First-principles data

According to DFT-r2SCAN, O at the Cu(111)/Ru(0001) coincidence interface (one solute atom per 0.72 nm², with Ru strained -2.7% and -2.7% to fit a 13:12 surface-cell match at 16.1° rotation) (remark: not checked against measurements; an idealized interface, with no sites tried inside the Ru; the conductor would break within itself first) has an EFS^seg, bulk Cu interstitial site to Cu fracture surface (negative if bound) of -1.88 eV. At the DFT-r2SCAN level, interfacial H in the Cu(111)/N-TaN(0001) coincidence interface (N-terminated TaN, WC structure type) (Γ = 1/0.66 atoms/nm², 4:3 interface supercell, twisted by 30°, TaN lattice strained -0.6% and -0.6%) (remark: not checked against measurements; an idealized interface, with no sites tried inside the TaN; the fracture surfaces are metastable) shows an EFS^seg, bulk Cu interstitial site to Cu fracture surface (negative if bound) of -0.77 eV. At the DFT-r2SCAN level, N at the Σ3 (112)[1-10] symmetric tilt grain boundary in fcc Cu (one solute atom per 0.63 nm²) (remark: not checked against measurements) shows a free-surface segregation energy, ΔE_seg^FS, relative to interstitial solute in bulk Cu, for the lowest-energy site on either fracture surface (negative = segregation favored) of -1.20 eV. At the DFT-r2SCAN level, C at the Cu(111)/Ti(0001) coincidence interface (one solute atom per 0.66 nm², with Ti strained -0.6% and -0.6% to fit a 4:3 surface-cell match at 30° rotation) (remark: not checked against measurements; an idealized interface, with no sites tried inside the Ti; a lower, rearranged form isn't counted; the conductor would break within itself first) shows an EFS^seg, bulk Cu interstitial site to Cu fracture surface (negative if bound) of -0.28 eV. At the DFT-r2SCAN level, interfacial C in the Cu(111)/Ti-TiN(111) coincidence interface (Ti-terminated TiN) (Γ = 1/0.66 atoms/nm², 4:3 interface supercell, twisted by 30°, TiN lattice strained -2.4% and -2.4%) (remark: not checked against measurements; an idealized interface, with no sites tried inside the TiN; the conductor would break within itself first) shows an EFS^seg, bulk Cu interstitial site to Cu fracture surface (negative if bound) of -0.28 eV. At the DFT-r2SCAN level, C at the coincidence heterointerface formed by Ta-terminated trigonal Ta2N(0001) and Cu(111) (Γ = 1/0.72 atoms/nm², 13:9 interface supercell, twisted by 13.9°, Ta2N lattice strained -1.2% and -1.2%) (remark: not checked against measurements; an idealized interface, with no sites tried inside the Ta2N; the conductor would break within itself first) shows an EFS^seg, bulk Cu interstitial site to Cu fracture surface (negative if bound) of -0.30 eV. At the r²SCAN+rVV10 level, H at the Cu(111)/bilayer graphene coincidence interface (solute coverage of one atom per 0.66 nm², surface unit cells matched 12:13, relative rotation 16.1°, -1.5% and -1.5% strain on graphene) (remark: not checked against measurements; an idealized interface, with no sites tried inside the graphene) shows a free-surface segregation energy from an interstitial site in bulk Cu (negative if bound) (solute on the graphene fracture surface) of 1.09 eV. At the DFT-r2SCAN level, H at the coincidence interface of Cu(111) with O-terminated α-quartz SiO2(0001) (one solute atom per 0.66 nm², matched at 4:1 surface cells, rotated by 0°, SiO2 strained by 2.8% and 2.8%) (remark: not checked against measurements; an idealized interface, with no sites tried inside the SiO2; the conductor would break within itself first; the bare oxygen-rich face may have a lower form) shows an EFS^seg, bulk Cu interstitial site to Cu fracture surface (negative if bound) of -1.31 eV. At the DFT-r2SCAN level, N at the coincidence interface of Cu(111) with bcc Ta(110) (one solute atom per 0.78 nm², matched at 14:10 surface cells, rotated by 10.2°, Ta strained by 3.1% and -2.7%) (remark: not checked against measurements; an idealized interface, with no sites tried inside the Ta; the conductor would break within itself first) shows an EFS^seg, bulk Cu interstitial site to Cu fracture surface (negative if bound) of -0.66 eV.